r2SCAN+rVV10 predicts that the ligand transfer F* + SiCl4 → Cl* + SiFCl3, which hands Cl to the added Zr atom (originally bonded to 6 F; already with 1 Cl in place of as many F) on β-ZrF4(100) with one added ZrF4 unit (1.54 nm² cell) (remark: not checked against measurements) has a reactant adsorption energy before reaction (negative means binding) of -0.60 eV, a reaction energy from the separated reactants to the separated products of -0.04 eV, a reaction energy before product desorption, relative to the separated reactants of -0.66 eV, a desorption energy of the volatile product of 0.62 eV and an energy of the separated products relative to the separated reactants, in the most stable surface configuration found of -0.26 eV.

rev-vdW-DF2//r2SCAN+rVV10 gives the reaction O-H* + InEt3 → O-InEt2* + C2H6 (first ligand exchange) on α-cristobalite SiO2(101) with 4.9 single silanols per nm² (1.63 nm² cell) (remark: not checked against measurements) an E_ads before reaction (negative = bound) of -0.87 eV, a reaction energy from separated reactants to separated products of -1.98 eV, a ΔE (separated reactants → adsorbed products, before desorption) of -2.23 eV and an E_des of the gas-phase product of 0.25 eV.